First-principles data

## Ag8Sb(100) surface (I4/mmm, tetragonal), 17.4 Å film
DFT (r2SCAN) results
density of states within about 0.2 eV of the Fermi level: 0.312 states/eV per atom

## K2Li2ThS4 (C2/m), Ba substituting for K, 1 in 8
MS0 results
remark: doubtful: the moment doesn't fit the electron count, so bands are partly filled on this k-mesh
computed widest gap near the Fermi level: 2.610 eV
computed gap between filled and empty levels: 0.000 eV

## Ta2PTe7I2 (P1, triclinic), far pair
HSE06+D3(BJ) results
computed gap between filled and empty levels: 0.224 eV

## W6Ag (C2/m), (100) surface, 9.4 Å film
DFT-PBEsol results
density of states within about 0.2 eV of the Fermi level: 0.751 states/eV per atom

## Ga2Nb2Ti (P4/mbm, tetragonal), Ta atom occupying a Ti lattice site (TaTi), 1 in 6
SevenNet-l3i5 (machine-learned potential) results
substitution energy: 0.12 eV

## Mg2ScSn3 (Cmmm), (100) surface, 9.0 Å film
DFT-PBEsol results
surface energy: 0.75 J/m²

## ZnHgSeTe (Pm, monoclinic), neutral missing Te atom (VTe) (next to 3 Hg and 1 Zn), 24-atom cell, from the pure elements
r2SCAN+D3(BJ) results
remark: doubtful: it includes the strain energy of another functional's geometry
defect formation energy: 1.57 eV

## InAl2BP4 (R3m), Si substituting for Al (site 1 of 2), 1 in 8
vdW-DF-cx results
remark: doubtful: it includes the strain energy of another functional's geometry
substitution energy: 1.38 eV

## 2H-NbS2 (P6_3/mmc, hexagonal), Si atom occupying a S lattice site (SiS), 1 in 16
rev-vdW-DF2 results
remark: doubtful: it includes the strain energy of another functional's geometry
substitution energy: 2.47 eV

## Hf10Ga6N (P-31m)
hybrid DFT (HSE06) results
density of states within about 0.4 eV of the Fermi level: 0.512 states/eV per atom

## PdBaAs, (11-20) surface slab, about 9 Å thick, with Ni for the outermost Pd
hybrid DFT (HSE06) results
computed band gap: 0.00 eV

## HgMgS2 (I-42d, tetragonal), Cl atom occupying a S lattice site (ClS), 1 in 16
hybrid DFT (HSE06) results
computed widest gap near the Fermi level: 2.164 eV
computed gap between filled and empty levels: 0.000 eV

## WC-type MoP
hybrid DFT (HSE06) results
density of states within about 0.4 eV of the Fermi level: 0.302 states/eV per atom

## MoCa3O6 (R-3, rhombohedral), Ta atom occupying a Mo lattice site (TaMo) (site 2 of 2), 1 in 4
hybrid DFT (HSE06) results
substitution energy: -1.06 eV

## Ni3Ti (C2/m, monoclinic)
DFT (r2SCAN) results
remark: doubtful: the average over energy may be far from the value at the Fermi level itself, and can even change the other way
density of states within about 0.4 eV of the Fermi level: 0.336 states/eV per atom

## PdSiS2Se (C2/m, monoclinic), Bi atom occupying a Se lattice site (BiSe), 1 in 6
SOGGA results
net spin moment of the cell: 0.999 μB
largest spin moment on one atom: 0.170 μB

## Mo3Ta2S10 (Cm, monoclinic), 2D slab, 1 layer
r2SCAN+SOC results
density of states within about 0.2 eV of the Fermi level: 0.302 states/eV per atom

## Hg2Cd4Se5Te (P3m1, trigonal), neutral H interstitial (H_i), 48-atom cell, from the pure elements
MACE-MPA-0+D3(BJ) (machine-learned potential) results
defect formation energy: 0.99 eV

## W4ReS9Te (Cm)
r2SCAN+D3(BJ) results
mean distance from W to its 4 nearest neighbours: 2.405 Å

## Cd2HgZn3S6 (P3m1), In substituting for Zn (site 1 of 3), 1 in 12
SOGGA results
remark: doubtful: the moment doesn't fit the electron count, so bands are partly filled on this k-mesh
computed widest gap near the Fermi level: 0.469 eV
computed gap between filled and empty levels: 0.000 eV

## Cu2PtMn (I4/mmm, tetragonal)
r2SCAN+rVV10 results
density of states within about 0.2 eV of the Fermi level: 0.341 states/eV per atom
mean Fermi velocity: 7.024 10⁵ m/s
spin polarisation near the Fermi level: -20.62 %
largest spin moment on one atom: 4.069 μB

## Sc5In2Al (Fmmm), Zn substituting for Al, 1 in 4
r2SCAN+D3(BJ)+SOC results
density of states within about 0.4 eV of the Fermi level: 1.088 states/eV per atom

## ZnMn2O6(10-11) surface (P-31m, trigonal), 11.9 Å film
vdW-DF-cx results
work function: 6.38 eV

## PtRh4Ti5(101) surface (P4/mmm, tetragonal), 11.4 Å film
DFT (r2SCAN) results
density of states within about 0.2 eV of the Fermi level: 0.929 states/eV per atom